Computed values

[r2SCAN+U] monoclinic TlNpO(PO4) (C2/c): average Tl Bader charge = 0.80 e, average Np Bader charge = 2.62 e, average P Bader charge = 3.87 e, average O Bader charge = -1.46 e
[r2SCAN meta-GGA] monoclinic Sr5Cu2Zn5 (C2/m): average Sr Bader charge = 1.28 e, average Cu Bader charge = -0.87 e, average Zn Bader charge = -0.93 e
[r2SCAN meta-GGA] orthorhombic LaMoFe11 (Imm2): average La Bader charge = 1.36 e, average Mo Bader charge = 0.24 e, average Fe Bader charge = -0.15 e
[r2SCAN meta-GGA] IrPtGe6S2 (P-1): average Ir Bader charge = -0.85 e, average Pt Bader charge = -0.86 e, average Ge Bader charge = 0.59 e, average S Bader charge = -0.91 e
[r2SCAN+U+rVV10] tetragonal Rb3CrCl7 (P4/mbm): average Rb Bader charge = 0.88 e, average Cr Bader charge = 1.71 e, average Cl Bader charge = -0.62 e
[r2SCAN meta-GGA] spinel Cu2GeO4 (I41/amd): average Cu Bader charge = 1.22 e, average Ge Bader charge = 2.45 e, average O Bader charge = -1.22 e
[r2SCAN meta-GGA] triclinic NaPr3Ge4O13 (P-1): average Na Bader charge = 0.89 e, average Pr Bader charge = 2.30 e, average Ge Bader charge = 2.44 e, average O Bader charge = -1.35 e
[r2SCAN meta-GGA] orthorhombic KCuPaS3 (Cmcm): average K Bader charge = 0.84 e, average Cu Bader charge = 0.43 e, average Pa Bader charge = 2.19 e, average S Bader charge = -1.16 e
[r2SCAN meta-GGA] MgHf4Co5 (P4/mmm): average Mg Bader charge = 1.55 e, average Hf Bader charge = 1.37 e, average Co Bader charge = -1.41 e
[r2SCAN+rVV10] rhombohedral AuSb3 (R-3m): average Au Bader charge = -0.58 e, average Sb Bader charge = 0.19 e
[r2SCAN+U] Ca4MnO5 (I4/m): average Ca Bader charge = 1.52 e, average Mn Bader charge = 1.44 e, average O Bader charge = -1.51 e
[r2SCAN meta-GGA] tetragonal CaNbIr (P4/nmm): average Ca Bader charge = 1.36 e, average Nb Bader charge = 1.09 e, average Ir Bader charge = -2.45 e